DD-RSH-CAM gives an Al interstitial (Al(i)) in orthorhombic tantalum(V) nitride a shortest Al–N bond length, q = +3 of 2.03 Å.

ωB97X-D3(BJ) predicts that the reactant complex of the gas-phase reaction MoH2Cp2 + Si(OH)(NH2)3 → MoH(OSi(NH2)3)Cp2 + H2 (singlet; second reactant: a molecular model of a silanol on nitride; surface modeled: silicon nitride) has a Mo-H bond length (bond that breaks during the reaction) of 1.68 Å, a Mayer bond order of the Mo–H bond broken in the reaction of 0.82, a H-O bond length (bond that breaks during the reaction) of 0.97 Å, a Mayer bond order of the H–O bond broken in the reaction of 0.87, a d(Mo–O) for the bond formed by the reaction of 3.67 Å and a Mo-O MBO (bond formed on reaction) of 0.00.

r2SCAN predicts that oxygen trapped by the aluminum vacancy in ruthenium aluminide in Pm-3m (O coordination: 2 Al + 2 Ru, one Ru shifted from Ru site to Al site, includes vacancy creation, O source: H2O (H2 evolved), reference for removed Al: pure element) (remark: not checked against measurements) has a solution energy without ZPE correction of 4.56 eV and a dissolution energy including zero-point vibrational energy of 4.33 eV.

r2SCAN+rVV10 predicts that the etch step (*Si)SiF3 → *SiF + SiF2(g) (SiF2 leaving; once the site has reacted with 2 HF) on Si(111) terminated with one H per outermost Si atom (1.15 nm² slab cell) has a zero-point correction to the activation barrier of -0.06 eV and a ZPVE correction to the reaction energy to the isolated products of -0.09 eV.